| formula | symmetry | system | theory | remark | result |
|---|---|---|---|---|---|
| trirutile zinc antimonate | - | Li_Zn center | r²SCAN with HSE06 band edges | further charges may be stable | emission width at 300 K (electron capture at charge 0) 0.61 eV |
| monoclinic germanium monophosphide (20-1) surface | C2/m | P-terminated, with 2 P beneath, from the bulk band edges | HSE06 hybrid DFT | - | ionization energy 5.11 eV |
| O16Sr2Zr7 | R-3 | Li_Sr center | r²SCAN with HSE06 band edges | - | unpaired electrons (charge +2) 1; unpaired electrons (charge +1) 0.00; unpaired electrons (charge -1) 0.00 |
| Ca4Al2Si2O11 | C2 | Ti on Al's site | r²SCAN with HSE06 band edges | - | transition level above valence band (+1/0) 4.25 eV; transition level below conduction band (+1/0) 2.32 eV; transition level above valence band (0/-1) 5.54 eV; transition level below conduction band (0/-1) 1.02 eV; transition level above valence band (-1/-2) 6.11 eV; transition level below conduction band (-1/-2) 0.46 eV |